Simulation summary

compound & case & method & remark & result \\
\hline
P21/c Hf$_{0.5}$Zr$_{0.5}$O$_{2}$ with 6.25% of the cations replaced by Ce & epitaxial constraint: polar phase (111), biaxial strain -1%, orientation of lowest energy for this phase, 1 SQS, Hf$_{15}$Zr$_{15}$Ce$_{2}$O$_{64}$ & r2SCAN+rVV10 & the monoclinic phase is strongly distorted & effective coordination number of Ce 6.4; mean Ce bond length 2.257 Å; effective coordination number of Hf 6.3; mean Hf bond length 2.114 Å; effective coordination number of Zr 6.3; mean Zr bond length 2.131 Å \\
Si-I & N at an interstitial site next to N at an interstitial site, energetically preferred configuration in each charge state & DFT-HSE06 & - & P$_{min}$ (q = 0), lowest principal value of the elastic dipole tensor P$_{ij}$ (P > 0 for expansion) -3.8 eV; middle principal value of the elastic dipole tensor P$_{ij}$ at q = 0 (positive = expands the crystal) 6.1 eV; maximum eigenvalue of the elastic dipole tensor P$_{ij}$ for q = 0 (positive = expansive) 22.5 eV \\
reaction Ru(cod)(CO)3(g) + 8 HCOOH(g) → Ru(s) + 19 CO(g) + 14 H2(g) & cod: 1,5-cyclooctadiene & ωB97M-V with measured sublimation enthalpies & this method missed its lab check & ΔH_298K for the reaction 13.88 eV \\
Ru monomer on Pd(111) & - & DFT-PBEsol & the same calculation in r2SCAN+rVV10 missed its lab check on metal adatoms & adsorption energy relative to the free atom (negative = bound) -4.787 eV \\